| crystal | space group | case | method | remark | result |
|---|---|---|---|---|---|
| ZnInAlSeTe3 | P1 | - | PBEsol | - | formation energy -0.43 eV/atom |
| ordered Mg0.6Zn0.4O | R-3m | +0.8% biaxial strain in the (0001) plane | r2SCAN | - | lattice constant a 3.018 Å; lattice constant c 36.38 Å; density 4.926 g/cm³; mean distance to the nearest neighbour 2.113 Å; shortest distance from O to its first shell of neighbours 2.102 Å; longest distance from O to its first shell of neighbours 2.146 Å |
| Mg3ZnO4 | P3m1 | +2% uniaxial strain along [0001] | PBEsol on HSE06 bands + SOC | - | electron mobility at 300 K (mean over directions) 194.6 cm²/(V s); electron mobility at 300 K (along the stress) 170.6 cm²/(V s); electron mobility at 300 K (across the stress, on average) 206.6 cm²/(V s) |
| Zn4SnSb (zinc tin antimonide) | P4/mmm | - | PBEsol | - | elastic constant C44 25.67 GPa; Drude plasma energy (mean over directions) 5.455 eV; Drude plasma energy (in the basal plane) 6.349 eV; Drude plasma energy (along c) 2.943 eV; resistivity times mean free path, ρλ (mean over directions) 16.32 10⁻¹⁶ Ω m²; resistivity times mean free path, ρλ (in the basal plane) 12.34 10⁻¹⁶ Ω m² |
| Ag-Rh-Cu compound AgRhCu3 | P2/m | - | r2SCAN | - | longitudinal speed of sound in a polycrystal 4.805 km/s; transverse speed of sound in a polycrystal 2.296 km/s; elastic Debye temperature 324.9 K |
| Ni3PtAl4 | Pmmm | - | PBEsol | - | formation energy -0.73 eV/atom |
| ordered In0.8Ga0.2As0.2Sb0.8 | Imm2 | - | PET-OMat-S (machine-learned potential) | - | bulk modulus 39 GPa |
| Sc3N2 (scandium nitride) | C2/m | - | r2SCAN | - | volume 14.1 Å³/atom |
| TiTaCo2Si2 (titanium tantalum cobalt silicide) | Amm2 | -3.6% biaxial strain in the (010) plane, other dimensions held | r2SCAN+SOC | - | density of states within about 0.2 eV of the Fermi level 0.645 states/eV per atom; energy relative to the unstrained cell 46.97 meV/atom; mean in-plane stress, positive in tension -17.52 GPa |
| NaGaGeO4 | I-4 | - | r2SCAN | - | lowest optical phonon at the zone centre (negative if imaginary) 128.7 cm⁻¹; mean electronic relative permittivity 2.748; long-wavelength refractive index (mean over directions) 1.658; birefringence (extraordinary less ordinary index) 0.013 |
| Mo-V compound MoV | Pm-3m | - | HSE06 | - | formation energy -0.15 eV/atom |
| CaAuHg3 | I4mm | - | r2SCAN+D3(BJ)-ATM | - | formation energy -0.35 eV/atom |
| Li3ScAs2 | P-3m1 | - | optB88-vdW | - | density of states within about 0.2 eV of the Fermi level 0.060 states/eV per atom |
| Sr2SnI6 (strontium tin iodide) | C2/m | +1.5% biaxial strain in the (001) plane | PET-OMat-S+D3(BJ) (machine-learned potential) | without LO-TO splitting | highest zone-center phonon frequency 141 cm-1 |
| HfZr2O6 (hafnium zirconium oxide) | Cm | - | HSE06 | - | calculated smallest direct gap 5.676 eV |
| FeAlH6 (iron aluminum hydride) | R-3 | - | PBEsol | - | transverse speed of sound in a polycrystal 3.114 km/s; elastic Debye temperature 552.0 K |